Simulation summary

ωB97M-V//r2SCAN+rVV10 run on a-SiO2 with a surface OH coverage of 4.1 per nm², reaction Ru(chd)(CO)3 → Ru(chd)(CO)2* + CO (Ru(chd)(CO)3 = tricarbonyl(1,3-cyclohexadiene)ruthenium) at a full inhibitor layer of (dimethylamino)trimethylsilane (bound by SiMe3(NMe2) + H* → SiC3H9* + C2H7N; 2.8 per nm²), in-plane cell area 1.45 nm² (remark: not checked against measurements; from a constrained structure, not a true saddle; one patch of a glass that a learned potential made; the slab has a lower form) finished: apparent barrier (transition state vs. separated reactants) = 1.25 eV, activation energy from the adsorbed state = 1.88 eV, increase in TS energy caused by the inhibitor, relative to the uninhibited surface, each at its best site = 0.65 eV
optB88-vdW//r2SCAN+rVV10 run on amorphous Si3N4 with 4.3 NH2 and 4.3 NH per nm², reaction N-H* + SiHCl3 → N-SiCl3* + H2, 1.16 nm² cell (remark: r2SCAN+rVV10 missed its lab check on barriers; its edge-sharing tetrahedra may be unusually reactive; one patch of a glass that a learned potential made; other bonds change too; the slab has a lower form) finished: apparent barrier (transition state vs. separated reactants) = -0.02 eV
rev-vdW-DF2//r2SCAN+rVV10 run on bare ruthenium(0001), reaction Hf(NMe2)4 → Hf(NMe2)3* + NMe2* (Hf(NMe2)4 = tetrakis(dimethylamido)hafnium) at a full inhibitor layer of butylamine (bound by BuNH2 → C4H10N* + ½ H2; 2.5 per nm²), in-plane cell area 1.57 nm² (remark: not checked against measurements; from a constrained structure, not a true saddle; the inhibitors move aside, over an unknown barrier) finished: apparent barrier (transition state vs. separated reactants) = 1.99 eV, activation energy from the adsorbed state = 2.82 eV, increase in TS energy caused by the inhibitor, relative to the uninhibited surface, each at its best site = 4.55 eV
r2SCAN+rVV10 run on bare tungsten(110), reaction HfCp(NMe2)3 → Hf(C5H5)(NMe2)2* + NMe2* (HfCp(NMe2)3 = (cyclopentadienyl)tris(dimethylamido)hafnium) at a full inhibitor layer of trimethoxy(propyl)silane (bound by Si(nPr)(OMe)3 → SiC5H13O2* + CH2O* + ½ H2; 2.0 per nm²), in-plane cell area 1.48 nm² (remark: not checked against measurements; from a constrained structure, not a true saddle; the inhibitors move aside, over an unknown barrier) finished: apparent barrier (transition state vs. separated reactants) = 3.21 eV, activation energy from the adsorbed state = 4.13 eV, increase in TS energy caused by the inhibitor, relative to the uninhibited surface, each at its best site = 6.18 eV
optB88-vdW//r2SCAN+rVV10 run on bare copper(111), reaction [C4H10O3P]* + MoO2Cl2 → Cl* + [C4H10O3P]MoO2Cl* at a full inhibitor layer of butylphosphonic acid (bound by BuPO3H2 → PC4H10O3* + ½ H2; 5.4 per nm²), in-plane cell area 1.48 nm² (remark: not checked against measurements; a higher saddle may lie on the way; from a constrained structure, not a true saddle; the top may be a constrained point on the way into the layer) finished: apparent barrier (transition state vs. separated reactants) = 1.25 eV